First-principles data

When Ca6Sb2AsP (P21/c) is calculated with r2SCAN and r2SCAN+rVV10, the ion-clamped dielectric constant is 7.76, the lattice contribution to the permittivity ε_latt is 12.0, the optical index n is 2.79, the birefringence Δn is 0.061, the reflectivity below the band gap is 0.222 and the α_e is 51.2 Å³ per formula unit. When NaLa2(CO3)3F (P-6m2) is calculated with r²SCAN, the refractive index n_⊥ for polarisation normal to c is 1.784 and the index of refraction for c-polarized light is 1.602. When MnAl2Se3S (P1) (calculated at 600 K) is calculated with r²SCAN, the median MFP of heat-carrying phonons is 52 nm, the median group speed of heat-conducting phonon modes is 2.5 km/s and the median τ_ph (heat carriers) is 19 ps. We ran r2SCAN+rVV10 on InGaSeS (P-3m1) (at 600 K) and found that its frequency at which the normalised accumulated lattice thermal conductivity for 100 nm crystallites reaches 50% is 61 cm⁻¹ and its frequency at which the normalised accumulated lattice thermal conductivity for 100 nm crystallites reaches 90% is 103 cm⁻¹. When n-type carriers in tetragonal BaZn2As2 is calculated with r2SCAN + spin-orbit coupling (remark: The undoped crystal's own electrons and holes change the coefficient by 10 μV/K or more up to 10¹⁹ per cm³ at 300 K, up to 10¹⁹ at 600 K and up to 10²⁰ at 900 K, and the second set's often at heavier doping and lower temperature too. Those values hang on the overlap, and on giving electrons and holes the same relaxation time. r2SCAN can close a real gap. HSE06 gives these bands a gap of 0.27 eV), the thermopower at 900 K for a doping level of 1e+18 cm⁻³ is -39 μV K⁻¹, the thermopower at 900 K for a doping level of 1e+19 cm⁻³ is -57 μV K⁻¹ and the thermopower at 900 K for a doping level of 1e+20 cm⁻³ is -111 μV K⁻¹. When holmium oxychloride (HoOCl) (P4/nmm) is calculated with r²SCAN, the ion-clamped dielectric constant is 4.01, the lattice contribution to the permittivity ε_latt is 11.7, the optical index n is 2.00, the birefringence Δn is 0.065, the reflectivity below the band gap is 0.112 and the α_e is 5.93 Å³ per formula unit. When AgAlTeS (I212121) is calculated with HSE06, the ion-clamped dielectric constant is 6.21, the optical index n is 2.49, the birefringence Δn is 0.067, the reflectivity below the band gap is 0.183 and the α_e is 15.3 Å³ per formula unit. We ran r²SCAN on Cu2HgSiSeS3 (Cm) (calculated at 300 K) and found that its phonon thermal conductivity is 1.3 W/(m·K), its phonon thermal conductivity of the isotopically pure crystal is 1.3 W/(m·K), its polycrystalline lattice thermal conductivity (100 nm grain size) is 0.86 W/(m·K), its thermal diffusivity due to phonons is 0.68 mm²/s, its constant-volume volumetric heat capacity ρc_v is 1.87 MJ/(m³ K) and its C_v-weighted anharmonic phonon linewidth as % of frequency is 4.2. When Ba2SrBi2 (P-3m1) is calculated with r2SCAN+rVV10, the frequency of the highest phonon mode is 119 cm⁻¹, the highest zone-centre LO frequency is 119 cm⁻¹, the centroid of the phonon DOS is 72 cm⁻¹, the Debye temperature from the mean phonon frequency is 139 K, the maximum phonon gap is 0 cm⁻¹ and the zero-point energy is 13.5 meV/atom. We ran HSE06 + spin-orbit coupling on p-type carriers in C3H4KN7O (P21) (remark: The holes are so heavy that they may hop rather than move in bands, which the calculation assumes) and found that its thermopower at 900 K for a doping level of 1e+18 cm⁻³ is 797 μV K⁻¹, its thermopower at 900 K for a doping level of 1e+19 cm⁻³ is 599 μV K⁻¹, its thermopower at 900 K for a doping level of 1e+20 cm⁻³ is 400 μV K⁻¹ and its thermopower at 900 K for a doping level of 1e+21 cm⁻³ is 199 μV K⁻¹. When MgZn7Se8 (F-43m) is calculated with r²SCAN, the ion-clamped dielectric constant is 6.11, the lattice contribution to the permittivity ε_latt is 3.04, the optical index n is 2.47, the birefringence Δn is 0.000, the reflectivity below the band gap is 0.180 and the α_e is 55.7 Å³ per formula unit. When TiAuIn (F-43m) is calculated with r²SCAN, the low-frequency dielectric constant is 29.1. When Bi2SeS2 (R-3m) is calculated with r2SCAN + spin-orbit coupling (remark: The undoped crystal's own electrons and holes change the coefficient by 10 μV/K or more up to 10¹⁹ per cm³ at 600 K and up to 10²⁰ at 900 K, and the second set's often at heavier doping and lower temperature too. Those values, of which some even have their sign reversed, hang on the gap, and on giving electrons and holes the same relaxation time. r2SCAN usually makes a gap too narrow. HSE06 gives these bands a gap of 0.62 eV), the Seebeck coefficient S (undoped, DOS scattering, 300 K) is -667 μV K⁻¹, the Seebeck coefficient S (undoped, DOS scattering, 600 K) is -346 μV K⁻¹ and the Seebeck coefficient S (undoped, DOS scattering, 900 K) is -232 μV K⁻¹. When La4N2S3 (C2/c) is calculated with r²SCAN, the vibrational free energy at 50 K is 38 meV/atom, the vibrational free energy at 100 K is 35 meV/atom, the vibrational free energy at 200 K is 18 meV/atom, the vibrational free energy at 298 K is -10 meV/atom, the vibrational free energy at 600 K is -135 meV/atom and the vibrational free energy at 1000 K is -359 meV/atom. When ZnRhF7 (Imma) is calculated with r²SCAN, the average second-order on-site IFC of Zn atoms is 185 N/m, the average second-order on-site IFC of Rh atoms is 865 N/m and the average second-order on-site IFC of F atoms is 155 N/m. When iron thiogallate (FeGa2S4) (I-42m) is calculated with r²SCAN, the Fe root mean square displacement (1D RMSD) at 298 K is 0.101 Å, the Ga root mean square displacement (1D RMSD) at 298 K is 0.094 Å and the S root mean square displacement (1D RMSD) at 298 K is 0.097 Å.